Calculated properties

[GGA-PBEsol] Au6 Nb1 Ta1 Zn4 (P4/mmm), superlattice, 2/2 stacking: volume per atom = 15.9 A^3/atom
[GGA-PBEsol] Sc4SnGeS2 (P2/c), 2 + 2 superlattice: volume per atom = 19.3 A^3/atom
[MS0] As2 Ir2 La1 Y1 (Imm2), superlattice, 1/1 stacking: volume per atom = 20.9 A^3/atom
[optPBE-vdW] Cd1 Sn1 Te2 (P6₃mc): volume per atom = 39.1 A^3/atom
[EAM (force field)] Al3 Pt3 Ti2 (R3̄m), superlattice, 1/1 stacking: volume per atom = 15.8 A^3/atom
[r²SCAN] Al1 B4 Mg1 (P6/mmm), superlattice, 1/1 stacking: volume per atom = 8.9 A^3/atom
[r²SCAN] TaV5 (P-3m1): volume per atom = 14.1 A^3/atom
[GGA-PBEsol] CsAgCdSe2 (I-4m2): volume per atom = 27.8 A^3/atom